Simulation summary

When the reaction Si2H6(g) + Cl* → SiH3* + SiH3Cl(g) (exchange with a surface group; the two bonds swap partners) at a surface Si atom on chlorine-passivated silicon (001) surface with 2×1 periodicity (surface cell area 2.36 nm²) is calculated with ωB97M-V//r2SCAN+rVV10 with a CCSD(T) cluster correction (remark: not checked against measurements; includes a rearrangement after desorption), the desorption energy of the gaseous product is 0.00 eV.
We ran r2SCAN+rVV10//rev-vdW-DF2 on surface decomposition of CH₂NH* to CH₂N* + H* on the Si termination of CoSi₂(111) (remark: the same calculation in rev-vdW-DF2 missed its lab check) and found that its E_a from the adsorbed reactant is 1.40 eV and its E_a,app (from the gas-phase reactant) is -0.50 eV.
When the reaction ScCl* + 2 F* → Sc vacancy + ScF2Cl(g) at a top Sc atom (originally bonded to 5 F) on ScF3(100) at its fivefold site (1.62 nm² cell) is calculated with r2SCAN+rVV10 (remark: not checked against measurements; the vacancy's form may be peculiar to r2SCAN+rVV10), the E_des of the etch product is 5.47 eV.
We ran r²SCAN on Si diffusion along the Σ9 (221)[11̄0] STGB in fcc Al (remark: this method missed its lab check) and found that its energy change on segregation from the lowest-energy site in bulk Al (negative if energetically favourable) is -0.25 eV.
When a free-standing (-111) film of 5 cation layers cut from monoclinic (P21/c) HfO2 (with 4 × (O replaced by NH) on each face per 44 Å² cell) is calculated with PBEsol on r2SCAN+rVV10 geometries (remark: not checked against measurements; sensitive to the arrangement of H), the magnitude of the vacuum-level offset between the two faces is 0.00 eV.
We ran HSE06-D3//r2SCAN+rVV10 on NiCp2 adsorbed on amorphous SiO2 with 4.1 OH per nm² (non-dissociative adsorption, θ = 0.69 nm⁻²) (remark: the same calculation in r2SCAN+rVV10 missed its lab check; one small patch, and a learned potential made the glass; the surface is metastable, as it has a lower form) and found that its binding energy to the surface (negative if bound) is -0.94 eV.
When a Zn atom (bonded to 4 O; 2.99 Å from the defect) at interstitial H (charge +1; as a hydroxyl; nearest metals Zn at 2.3 Å, Ga at 2.4 Å, In at 2.5 Å, In at 2.8 Å and Zn at 3.0 Å) in amorphous InGaZnO4 (cooled at 3 K/ps) is calculated with r²SCAN (remark: not checked against measurements; a learned potential made the glass; includes a lasting rearrangement of the glass; without the cell's charged background, about 0.2 eV higher per unit of positive charge; with the core hole its sign may differ), the initial-state contribution to the Zn 1s binding energy shift from the average over Zn atoms in the defect-free film is -0.05 eV and the initial-state ΔBE(Zn 1s) vs. the same atom without the defect is 0.09 eV.
We ran RPBE ΔSCF on r2SCAN+rVV10 geometries on a C atom (in C9H15Pt; bonded to 3 C and Pt, and to Ru of the surface) of the adsorbed product of the step Pt(MeCp)Me3 → C9H15Pt* + H* (Pt(MeCp)Me3 dissociates at a C-H bond of the ring's methyl) on Ru(0001), with a quarter layer of O in hcp hollows (2×2) (coverage 0.99 per nm²) (remark: its lab check passed, but had no case like this; the product may have lower forms) and found that its C 1s XPS peak position on a Fermi-referenced binding-energy scale calibrated with one measured line is 284.82 eV.
We ran r2SCAN+rVV10 on single Mn atom on freestanding pristine monolayer InSe (remark: this method missed its lab check) and found that its binding strength at the deepest site, measured from the isolated atom (positive if bound) is 1.32 eV and its E_f at the lowest-energy site (μ_Mn = bulk Mn) is 2.14 eV.
When Sn_Al in γ-TiAl(110) (Al termination, depth 2.7 Å) (Miller indices in the 4-atom cell setting) is calculated with RPBE on rescaled rev-vdW-DF2 geometries (remark: the same calculation in rev-vdW-DF2 missed its lab check on pure metals), the substitution energy referenced to solid α-Sn and solid Al is 0.41 eV and the segregation energy relative to the equivalent site 5.5 Å below the surface (negative if this site is favored) is 0.00 eV.
When the gas-phase ligand exchange SiH2I2 + AlH3 → SiH3I + AlH2I is calculated with PW6B95-D3(BJ)//ωB97X-D3(BJ) (remark: not checked against measurements), the ΔH of reaction at 298 K is -73.8 kJ mol⁻¹.
We ran a collision-limit estimate on PBE0-D3(BJ) on the gas-phase reaction ZrCl(OiPr)3 → ZrCl(OiPr)2 + OiPr (remark: not checked against measurements) and found that its upper limit of log10 k∞ (k∞ in s⁻¹) at 200 °C is -31.7, its upper limit of log10 k∞ (k∞ in s⁻¹) at 300 °C is -22.6 and its upper limit of log10 k∞ (k∞ in s⁻¹) at 400 °C is -16.2.
We ran B2GP-PLYP-D3(BJ)//ωB97X-D3(BJ) on the gas-phase dissociative electron attachment e⁻ + BHMeCl → BHMe⁻ + Cl (remark: not checked against measurements) and found that its thermodynamic threshold (T = 0 K) is 5.39 eV.
When the aqueous-phase reaction of OH⁻ with GeF₃-GeH₃ (Ge cluster model) that breaks the Ge-Ge bond (associative pathway, 3 additional explicit waters, etchant concentration 1 mol/L) is calculated with LC-ωPBE-D3(BJ)/SMD//B3LYP-D4 (remark: this method missed its lab check; the change with temperature is unreliable; ωB97M-V's barriers for Ge and SiGe are far above those from measured etch rates), the log10 of the reaction rate per bond in 1/s from the Eyring equation at 80 °C with 1 M etchant is -9.1.
We ran transition-state theory on HSE06-D3(BJ)//r2SCAN+rVV10 on the reaction [C11H19O2]* + HfCl4 → Cl* + [C11H19O2]HfCl3 at a full inhibitor layer of 2,2,6,6-tetramethyl-3,5-heptanedione (enol) (bound by Hthd + NH2* → C11H19O2* + NH3; 1.7 per nm²), less one molecule per cell, on amorphous Si₃N₄ film surface with NH₂ and NH site densities of 4.3 and 4.3 nm⁻², respectively (1.16 nm² supercell, gas pressure 10 Pa) (remark: not checked against measurements; its edge-sharing tetrahedra may be unusually reactive; one patch of a glass that a learned potential made; the reference layer relaxed to a lower form; the slab has a lower form; with estimated vibrations) and found that its log10 of the rate constant from the adsorbed state in s⁻¹ at 250 °C is -13.4.
We ran PBE0-D3(BJ) on gaseous Ir(C5Me5)(C2H4)2 and found that its smallest Ir-C interatomic distance, central atom to ligand is 2.095 Å, its longest Ir-C bond length, centre to ligand is 2.250 Å, its q(Ir) of the central atom, IAO is 0.87 e and its net atomic charge of the central iridium atom by Bader partitioning is 0.60 e.
When Pbcn-phase HfO₂ with Zr substituting 25% of the cations (0 GPa, Hf₂₄Zr₈O₆₄ quasirandom supercell, single configuration) is calculated with GGA-PBEsol, the smallest pseudocubic lattice constant is 4.924 Å, the middle pseudocubic lattice parameter is 5.200 Å and the longest cell edge in the pseudocubic setting is 5.708 Å.
When cerium-doped HfO₂ in the polar Pca2_1 phase, Ce on 6.25% of cation sites ((001) growth plane, -2% biaxial strain, disorder represented by a single quasi-random Hf₃₀Ce₂O₆₄ supercell) is calculated with r2SCAN+rVV10, the crystal density is 10.559 g/cm3 and the effective polar phonon wavenumber is 321 cm-1.
We ran HSE06 on r2SCAN geometries on an In atom (bonded to 6 O; 3.83 Å from the defect) at interstitial H (charge -1; as a hydroxyl; nearest metals In at 2.3 Å, Zn at 2.4 Å, In at 2.5 Å, Zn at 2.5 Å and In at 2.7 Å) in amorphous InGaZnO_x (In/Ga/Zn molar ratio 4/1/1) (remark: such values missed their lab check, which had only other elements; a learned potential made the glass; it may ionize in a larger cell; metals trap two of the electrons, and in HSE06 such forms are almost never as stable as charge +1; the sign means little, as η is near 1) and found that its indium-115 quadrupolar coupling C_Q is -120 MHz.
When an In atom (bonded to 5 O at 2.07 to 2.28 Å) in amorphous In-Ga-Zn oxide (In:Ga:Zn = 3:1:2) (defect-free, quenched sample 7) is calculated with LAK on r2SCAN geometries (remark: such values missed their lab check, which had only other elements; a learned potential made the glass), the indium-115 quadrupolar coupling C_Q is -212 MHz.
We ran ωB97M-V//ωB97X-D3(BJ) on NH₂⁻ loss from WCl₅(NH₂)⁻ to form WCl₅ in the gas phase (remark: not checked against measurements; far from the other functionals) and found that its dissociation energy at 0 K is 5.46 eV.
When interstitial H in amorphous In-Ga-Zn-O with an In:Ga:Zn atomic ratio of 1:1:2 is calculated with DD-PBE0 (remark: a learned potential made the glass; not checked against measurements; some of its traps are shallow in r2SCAN, and may ionise in a larger cell), the std. dev. over samples of the +1/-1 transition energy level, most stable site for each charge is 0.20 eV.
When Ca_Zn in wurtzite zinc monoxide (N_defect = 1E+20 cm-3, zero defect charge) is calculated with PBEsol (partly with r2SCAN force constants) + T-matrix and Boltzmann transport (remark: the same calculation in r2SCAN missed its lab check), the mean defect scattering rate of 1.5 THz phonons is 3.6 ns⁻¹, the mean defect scattering rate of 2 THz phonons is 16 ns⁻¹, the mean defect scattering rate of 3 THz phonons is 23 ns⁻¹ and the mean defect scattering rate of 4 THz phonons is 13 ns⁻¹.
When Re_In in cubic indium monophosphide in F4̄3m is calculated with r2SCAN+rVV10 with HSE06 band edges (remark: such peaks were too low in GaN), the luminescence band maximum for radiative capture of an electron by the defect with charge +1 is 0.74 eV.
We ran B2GP-PLYP-D3(BJ)//ωB97X-D3(BJ) on the gas-phase dissociation SeCl(NHMe) → SeCl + NHMe (remark: not checked against measurements) and found that its bond dissociation energy at 0 K is 2.48 eV.
We ran GGA-PBEsol on the 90° head-to-tail DW on (101) in o-Hf₀.₇₅Zr₀.₂₅O₂ (Pca2_1) (a twin that exchanges a and c, by the operation (c,-b,a), cations ordered with one Zr in each 12-atom cell) (remark: not checked against measurements) and found that its wall energy is 587.8 mJ/m², its energy barrier for collective wall migration by one step (O remains in its cation tetrahedron) is 70.2 mJ/m² and its ΔP across the wall (O staying in its cation tetrahedron) is 75.6 μC cm⁻².
When a Si-centred dangling bond with O₂Si back-bonds near the interface of SiO₂ grown on Si(110) (1.4 Å into the amorphous SiO2 from interface 1, total charge +1, reaction: Si-H + H in a bond of the channel → bare Si + H2) is calculated with r²SCAN (remark: one path at one site in one model; the same calculation in HSE06 missed its lab check), the energy of the initial state with respect to a lone neutral dangling bond, a free H₂ molecule and a hole at the Si VBM is -0.61 eV, the saddle-point energy measured from the separated neutral dangling bond, H₂ in vacuum and a hole at the valence band maximum of silicon is 0.80 eV and the FS energy vs. bare neutral DB, H₂(g) and a hole at the Si VB edge is -0.36 eV.
We ran RPBE ΔSCF on r2SCAN+rVV10 geometries on a surface Ru atom (bonded to 6 Al and 4 Ru, and to C of the adsorbate; 0.1 Å above the adsorbate-free surface's top heavy atom; one of 2 alike) beside reacted InMe3 (split into CH3In (on Al and Ru) and 2 × CH3 (on Al and Ru)) on clean RuAl(110) (adsorbate coverage of 1.00 per nm²) (remark: its lab check passed, but had no case like this; other products may be lower) and found that its Ru 3d5/2 core-level shift with respect to the substrate line is 0.11 eV.
When an O atom (bonded to 2 Ga and 1 Zn; 3.44 Å from the defect) at an O vacancy holding one H (charge +1; as H on metal; the missing O was bonded to 1 In and 2 Zn; nearest metals Zn at 1.9 Å, In at 2.1 Å, Zn at 2.4 Å, Zn at 3.0 Å and Zn at 3.0 Å) in amorphous In-Ga-Zn oxide (In:Ga:Zn = 1:3:6) is calculated with HSE06 on r2SCAN geometries (remark: such values missed their lab check; a learned potential made the glass), the ¹⁷O C_Q is 5.70 MHz.
When the gas-phase dissociative ionization e⁻ + CH2tBu → CH3C(CH)(CH3)2⁺ (rearranged) + H + 2 e⁻ (parent molecule: neopentyl radical) is calculated with CCSD(T)//ωB97X-D3(BJ) (remark: not checked against measurements), the thermodynamic threshold (T = 0 K) is 9.98 eV.
We ran PBEsol + Boltzmann transport with a constant relaxation time on YPdZn in P-62m (r2SCAN structure) (remark: the same calculation in r2SCAN missed its lab check on Hall coefficients for a constant mean free path; a component's sign depends on the scattering that is assumed; so anisotropic that a polycrystal's value can lie far from the mean) and found that its weak-field ordinary Hall coefficient at 295 K with the magnetic field along the a axis is -1.80 ×10⁻¹⁰ m³/C, its normal Hall coefficient at 295 K in a weak magnetic field parallel to c (negative for n-type conduction) is -5.67 ×10⁻¹⁰ m³/C and its directional mean of the ordinary Hall coefficient for ω_cτ ≪ 1 at 295 K (R_H < 0 for electrons) is -3.09 ×10⁻¹⁰ m³/C.
We ran r2SCAN+rVV10 on a slab model of the orthorhombic Pca21 Hf₀.₅Zr₀.₅O₂ (101) surface (free-standing, 8 cation layers) (polarization along c, alternating Hf and Zr planes, 1 O replaced by NH per 37 Å² cell on each surface) (remark: not checked against measurements; includes the effect of the field from its faces' net charge) and found that its surface excess energy per unit area, averaged over the top and bottom surfaces and referenced to the crystal and free NH₃ and H₂O at 0 K is 2.632 J/m^2, its energy above the monoclinic bulk (space group P21/c), with NH₃ and H₂O referenced to the free molecules at 0 K is 794.5 meV per cation and its ΔE_rxn of the bare slab with NH₃, evolving H₂O, per O exchanged for NH (negative if exothermic) is 0.977 eV.